Computed values

Ag8Sn3 (100) surface in C2/m, no. 12, 9.1 Å slab / PET-MAD-S 1.6 (machine-learned potential) / surface formation energy: 0.87 J/m2
Tl2CuAsO4 in P2_1, no. 4, arsenic-site silicon (SiAs), substituted fraction x = 1/4 / PBEsol / cell spin magnetic moment: 1 Bohr magnetons / largest atomic spin magnetic moment: 0.351 Bohr magnetons
LiSrP in P4/nmm, no. 129, neutral strontium vacancy (VSr), 24-atom supercell, referenced to the pure elements / vdW-DF-cx (remark: doubtful: it includes the strain energy of another functional's geometry) / energy of formation: 3.92 eV
HgSnAs2 in I-42d, no. 122, tin-site antimony (SbSn), substituted fraction x = 1/8 / r2SCAN / length of lattice vector a: 6.173 Å / lattice constant c: 12.08 Å / average of the 4 shortest interatomic distances from the doping site: 2.683 Å / volume change per atom: 0.797 %
MgLaIrGe2 (100) surface in I-4m2, no. 119, 12.5 Å slab / r2SCAN / density of states N(E) averaged over approximately EF ± 0.2 eV: 0.472 states/eV per atom
NaSr4Ta3O12 in Im-3m, no. 229 / r2SCAN / volume per atom: 13.4 Å³ per atom
AgAl in P-3, no. 147, neutral silver-on-aluminum antisite (AgAl), 36-atom simulation cell / r2SCAN / density of states N(E) averaged over approximately EF ± 0.4 eV: 0.228 states/eV per atom
zinc monosulfide in P3m1, no. 156 / M08-SO / calculated widest band gap in the vicinity of the Fermi level: 5.244 eV / calculated occupied-unoccupied gap: 5.244 eV [experiment: ZnS (phase not stated): band gap 3.6 eV (bulk)]
Co2Ag2Cu3 in C2/m / EAM (force field) (remark: doubtful: it relaxed to a cell whose proportions differ from the given one's by over 8%) / volume per atom: 13.5 Å³ per atom
PdFeOTe in P4/nmm, (101) surface, 7.0 Å film / BEEF-vdW / total magnetic moment per atom: 0.79 Bohr magnetons per atom
Ba2Ca2PBiO in I4mm, Rb substituting for Ba (6-fold site), 1 in 10 / optB88-vdW / calculated widest band gap in the vicinity of the Fermi level: 0.439 eV / calculated occupied-unoccupied gap: 0.000 eV
Ta2MoSi2 (100) surface in P4/mbm, no. 127, 13.1 Å slab / HSE06 / vacuum work function: 4.59 eV
Ca2TiNi3As4 in C222, no. 21, arsenic-site phosphorus (PAs) (site 2 of 3), substituted fraction x = 1/12 / r2SCAN / density of states N(E) averaged over approximately EF ± 0.4 eV: 0.452 states/eV per atom
Be2ZnTe3 in Cc, no. 9, zinc-site aluminum (AlZn), substituted fraction x = 1/6 / LDA / calculated widest band gap in the vicinity of the Fermi level: 1.927 eV / calculated occupied-unoccupied gap: 0.000 eV
Ni3Ge (100) surface in I4/mmm, no. 139, 9.0 Å slab / rev-vdW-DF2 / density of states N(E) averaged over approximately EF ± 0.2 eV: 0.942 states/eV per atom
TaPdZn2 (110) surface in P4/mmm, no. 123, 10.1 Å slab / optB86b-vdW / density of states N(E) averaged over approximately EF ± 0.2 eV: 0.603 states/eV per atom
beryllium selenide, selenium-site arsenic (AsSe) in a sheet, x_As = 12.5% / PBEsol (remark: doubtful) / vacuum work function: 5.38 eV
CuNi5Se8 in F-43m, no. 216 / r2SCAN / density of states N(E) averaged over approximately EF ± 0.4 eV: 0.610 states/eV per atom
EuIrSn2 (010) surface in Cmcm, no. 63, 16.5 Å slab / PBEsol / avg. NN distance rNN: 2.810 Å / geometric slab thickness excluding atomic radii: 14.54 Å / shortest nearest-neighbor distance: 2.706 Å
Hg6ZnSe3Te4 in Cm, neutral Se interstitial, 42-atom cell / r2SCAN / calculated occupied-unoccupied gap: 0.000 eV
Sc2GeSe in R-3m, no. 166 / PBEsol / length of lattice vector a: 3.820 Å / lattice constant c: 19.09 Å / mass density: 4.988 g/cm³ / avg. NN distance rNN: 2.702 Å / average bond length from Ge to its 6 closest atoms: 2.684 Å
Fr2KAlCl6 in Fm-3m, no. 225 / r2SCAN / volume per atom: 30.6 Å³ per atom
Cs2ThI6 (10-10) surface in P-3m1, no. 164, 7.2 Å slab / r2SCAN / E_vac − E_VBM: 5.83 eV
Ta2Rh3 in Fdd2, (010) surface, 13.1 Å film / PBEsol / surface formation energy: 3.04 J/m2
Sc4InGeC2 (11-20) surface in P-6m2, no. 187, 4.9 Å slab / PBEsol / surface formation energy: 1.61 J/m2
V3Fe2 (110) surface in P4/mmm, no. 123, 4.1 Å slab / PBEsol / avg. NN distance rNN: 2.286 Å / geometric slab thickness excluding atomic radii: 2.029 Å / shortest nearest-neighbor distance: 2.250 Å
CsKMg2Sb2 in P4mm, no. 99 / PBEsol / conduction-band effective mass: 0.28 mₑ
Sr3SiCl2 (010) surface in Immm, no. 71, 13.2 Å slab / HISS / E_vac − E_VBM: 1.98 eV
MnCoNi2 in I4/mmm, no. 139 / PET-OMat-S (machine-learned potential) / G_Hill: 80.45 GPa / VRH-averaged elastic modulus E: 205.5 GPa / stiffness matrix element C11: 200.2 GPa / stiffness matrix element C12: 134.5 GPa / stiffness matrix element C13: 119.5 GPa / stiffness matrix element C33: 238.8 GPa
HfSnS2Te2 in P3m1, no. 156, tellurium-site arsenic (AsTe) (site 4 of 4), substituted fraction x = 1/12 / r2SCAN+D3(BJ) / length of lattice vector a: 3.805 Å / lattice constant c: 25.48 Å / average of the 3 shortest interatomic distances from the doping site: 2.613 Å / volume change per atom: -1.144 %
Pd4SiP in I41/amd, (110) surface, 6.0 Å film / optB88-vdW (remark: doubtful) / density of states N(E) averaged over approximately EF ± 0.2 eV: 0.498 states/eV per atom
Ti2Co2Al (100) surface in P4/mbm, no. 127, 6.8 Å slab / r2SCAN / avg. NN distance rNN: 2.434 Å / geometric slab thickness excluding atomic radii: 5.415 Å / shortest nearest-neighbor distance: 2.343 Å